DFT results

| Formula | Space group | Case | Theory | Result |
|---|---|---|---|---|
| HfIr$_5$Cd$_4$ | P4/mmm | - | PET-OMat-S (machine-learned potential) | elastic constant C$_{44}$ 92.75 GPa; ν$_{VRH}$ 0.376 |
| Y$_2$IrPd$_3$ | R$\bar{3}$m | - | PET-OMat-S (machine-learned potential) | elastic constant C$_{44}$ 43.89 GPa; ν$_{VRH}$ 0.337; longitudinal sound speed in the polycrystalline material 4.384 km s⁻¹; transverse elastic wave velocity in the polycrystal 2.172 km s⁻¹; θ$_D$^el 273.5 K |
| V$_4$MoIr$_5$ | P4/mmm | - | MACE-MPA-0 (machine-learned potential) | elastic constant C$_{44}$ 123.3 GPa; ν$_{VRH}$ 0.296; longitudinal sound speed in the polycrystalline material 5.427 km s⁻¹; transverse elastic wave velocity in the polycrystal 2.922 km s⁻¹; θ$_D$^el 402.6 K |
| Cs$_4$K$_2$SbP | P$\bar{6}$m2 | - | PET-MAD-S 1.6 (machine-learned potential) | elastic constant C$_{44}$ 6.42 GPa; ν$_{VRH}$ 0.278; longitudinal sound speed in the polycrystalline material 2.430 km s⁻¹; transverse elastic wave velocity in the polycrystal 1.348 km s⁻¹; θ$_D$^el 124.2 K |
| Sc$_4$PSe$_3$ | I4/mmm | fixed Sc$_4$AsSe$_3$ cell | SevenNet-0 (machine-learned potential) | elastic constant C$_{44}$ 22.66 GPa; ν$_{VRH}$ 0.300; longitudinal sound speed in the polycrystalline material 5.007 km s⁻¹; transverse elastic wave velocity in the polycrystal 2.677 km s⁻¹; θ$_D$^el 324.0 K |
| In$_4$GaAs$_4$Bi | R3m | - | PET-OMAD-S (machine-learned potential) | elastic constant C$_{44}$ 20.56 GPa; ν$_{VRH}$ 0.296; longitudinal sound speed in the polycrystalline material 3.691 km s⁻¹; transverse elastic wave velocity in the polycrystal 1.986 km s⁻¹; θ$_D$^el 215.2 K |
| RbErS$_2$ | P6$_3$/mmc | - | PET-OMat-S (machine-learned potential) | elastic constant C$_{44}$ 23.30 GPa; ν$_{VRH}$ 0.242; longitudinal sound speed in the polycrystalline material 4.011 km s⁻¹; transverse elastic wave velocity in the polycrystal 2.339 km s⁻¹; θ$_D$^el 257.1 K |
| Mg$_3$SiS$_2$F$_6$ | P$\bar{3}$m1 | - | SevenNet-l3i5+D3(BJ) (machine-learned potential) | elastic constant C$_{44}$ 20.24 GPa; ν$_{VRH}$ 0.335 |
| CoAg | P4/nmm | - | MACE-MPA-0 (machine-learned potential) | elastic constant C$_{44}$ 50.93 GPa; ν$_{VRH}$ 0.337; longitudinal sound speed in the polycrystalline material 4.145 km s⁻¹; transverse elastic wave velocity in the polycrystal 2.055 km s⁻¹; θ$_D$^el 280.4 K |
| carbon diselenide | Pa$\bar{3}$ | - | r²SCAN+rVV10 | elastic constant C$_{44}$ 4.49 GPa; ν$_{VRH}$ 0.298 |
| Ba2HFBr2 | P-4m2 | - | PET-MAD-S 1.6 (machine-learned potential) | elastic constant C$_{44}$ 19.11 GPa; ν$_{VRH}$ 0.277; longitudinal sound speed in the polycrystalline material 3.511 km s⁻¹; transverse elastic wave velocity in the polycrystal 1.952 km s⁻¹; θ$_D$^el 220.1 K |
| Ga$_7$As$_3$Bi$_4$ | R3m | - | PET-OMAD-S (machine-learned potential) | elastic constant C$_{44}$ 19.58 GPa; ν$_{VRH}$ 0.304; longitudinal sound speed in the polycrystalline material 3.366 km s⁻¹; transverse elastic wave velocity in the polycrystal 1.787 km s⁻¹; θ$_D$^el 196.6 K |